First-principles data

compound, space group, functional, remark, computed energy band gap [eV]
Pt1 S1 Si1, Pmn2₁, HSE06, -, 1.1
Cl4 I3 O4 Tb5, P3, HSE06, 4f levels left out, 4.0